Sb2STe2 (P3m1, trigonal), neutral vacancy on the antimony sublattice (VSb) (site 5 of 6), supercell size: 45 atoms
functional: HSEsol
remark: doubtful
net spin magnetisation per cell: 0.003 Bohr magnetons
largest on-site spin moment: 0.003 Bohr magnetons

WZr2HfO8 (P-4m2, tetragonal)
functional: GGA-PBEsol
volume: 10.6 A^3/atom